With DFT (PBE), we obtain for CaV2O6 in Fm-3m an average volume per atom of 11.7 Å3/atom.

With DFT (PBE), we obtain for Sc5InN6 in P2/m (+2% uniaxial strain along [010]) a maximum first-shell N–neighbour separation r_max of 2.344 Å and a mean strain normal to the load axis of -0.387 %.

With r2SCAN meta-GGA, we obtain for K2PtCl4 (potassium tetrachloroplatinate) in P4/mmm, tetragonal (remark: doubtful) a hole effective mass (harmonic mean over directions) of 5.170 m₀.

With optB88-vdW, we obtain for CoAg2NiAl4 in I4mm, tetragonal a density of electronic states g(E) within roughly 0.2 eV on either side of the Fermi level of 0.320 states/eV per atom.

With DFT (PBE), we obtain for SbFeNi2O6 in R3 a unit-cell parameter a of 5.109 Å, a unit cell dimension c of 13.83 Å, a density of 6.229 g/cc, a mean nearest-neighbor separation of 1.971 Å, a shortest O–neighbor distance in the first coordination shell of 1.938 Å and a maximum first-shell O–neighbour separation r_max of 2.193 Å.

With DFT (PBE), we obtain for fluorite-type cobalt disilicide in Fm-3m, cubic (+1.2% strain applied along the [111] axis) a calculated bandgap of 0.00 eV.

With HSE06 hybrid DFT, we obtain for an isolated sheet of Sb2OS2 (antimony oxysulfide) (uniaxially strained in-plane by +4.8%, normal to a shortest lattice vector, remaining dimensions unchanged) a calculated minimum direct energy gap of 2.913 eV.

Calculations on TiTaCo6 in P4/mmm with RPBE yield an average volume per atom of 12.0 Å3/atom.

Calculations on NbW2Re in P4mm, tetragonal with DFT (PBEsol) yield a lowest optical phonon frequency at Γ (imaginary shown as negative) of 127.1 cm⁻¹.

With PBE+D4, we obtain for demicheleite-(Br) (bismuth sulfobromide) (under uniaxial strain of +2.4% in the [001] direction, other dimensions fixed) a calculated bandgap of 1.91 eV. Measurements on unstrained BiSBr (SbSI type, Pnma) find a band gap of 1.88 eV.

Calculations on CoNi2Cu in P2/m, monoclinic (biaxial ε_∥ = -1.2%, (010) plane) with DFT (PBEsol) yield a calculated bandgap of 0.00 eV.

With MACE-MPA-0 (machine-learned potential), we obtain for CoPt2Ni in Pmm2, orthorhombic a Hill shear modulus of 82.03 GPa, a modulus of elasticity (Hill average) of 220.1 GPa, an isotropic Poisson ratio (VRH) of 0.342, a polycrystalline longitudinal sound velocity of 4.688 km/s, a transverse wave speed c_T in a polycrystalline solid of 2.300 km/s and an elastic Debye temperature θ_D of 322.2 K.